Computed values

Compound	Space group	Case	Theory	Remark	Result
Pt17AuAg9	I4mm, tetragonal	-	MS1	-	density of states within about 0.4 eV of the Fermi energy 0.982 states/eV per atom
SrPdP	I41md, tetragonal	O at the P position, 1 in 10	hybrid DFT (HSE06)	-	density of states within about 0.4 eV of the Fermi energy 0.331 states/eV per atom
Ba3Ir4In4	I-42m	neutral Ir-on-In antisite, 33-atom cell	hybrid DFT (HSE06)	-	density of states within about 0.4 eV of the Fermi energy 0.549 states/eV per atom
AlB2-type ScB2	-	Sr at the Sc position, 12.5% Sr	PBEsol+SOC	-	density of states within about 0.4 eV of the Fermi energy 0.319 states/eV per atom
ordered Zr0.625Ti0.375N	P2/m, monoclinic	neutral Ti-site vacancy (site 3 of 3), 32-atom cell	hybrid DFT (HSE06)	-	density of states within about 0.4 eV of the Fermi energy 0.263 states/eV per atom
Hf2Zr2N3	P-1	S substituting for N (next to 2 Hf and 4 Zr), 1 in 12	DFT (r2SCAN)	-	density of states within about 0.4 eV of the Fermi energy 0.377 states/eV per atom
La3ScZn4	P4/mmm, tetragonal	neutral Zn-site vacancy (5-fold site), 32-atom cell	DFT (r2SCAN)	-	density of states within about 0.4 eV of the Fermi energy 0.934 states/eV per atom
Ta2NbWC3	R3m	neutral Ta-on-W antisite, 28-atom cell	hybrid DFT (HSE06)	-	density of states within about 0.4 eV of the Fermi energy 0.280 states/eV per atom
CsCl-type YbIn	-	neutral interstitial Xe atom, 32-atom cell	DFT (r2SCAN)	doubtful: the average over energy may be far from the value at the Fermi level itself, and can even change the other way	density of states within about 0.4 eV of the Fermi energy 4.545 states/eV per atom
Sr2Rh4BiSb3	C222, orthorhombic	Cd at the Sb position (5-fold site), 1 in 9	DFT (r2SCAN)	-	density of states within about 0.4 eV of the Fermi energy 0.606 states/eV per atom
PtSSe	P3m1, trigonal	neutral S-on-Se antisite (site 2 of 4), 36-atom cell	rev-vdW-DF2	-	density of states within about 0.4 eV of the Fermi energy 0.235 states/eV per atom
Ag5Sn	R32	-	r2SCAN+SOC	-	density of states within about 0.4 eV of the Fermi energy 0.270 states/eV per atom
TiCu2	Fd-3m, cubic	Pd at the Cu position, 1 in 16	hybrid DFT (HSE06)	-	density of states within about 0.4 eV of the Fermi energy 0.450 states/eV per atom; spin polarization near E_F 9.12 %; total spin moment per cell 18.98 μ_B; maximum spin magnetic moment on a single atom 1.686 μ_B
Nb2VW	P4/mmm, tetragonal	neutral Nb-site vacancy, 32-atom cell	BEEF-vdW	not the ground state; doubtful	density of states within about 0.4 eV of the Fermi energy 1.251 states/eV per atom
Ti4ZnInN2	P-6m2, hexagonal	neutral Ti-on-In antisite, 32-atom cell	hybrid DFT (HSE06)	-	density of states within about 0.4 eV of the Fermi energy 0.439 states/eV per atom
Y5Rh2Ag	Fmmm, orthorhombic	Mg at the Ag position, 1 in 4	hybrid DFT (HSE06)	-	density of states within about 0.4 eV of the Fermi energy 0.720 states/eV per atom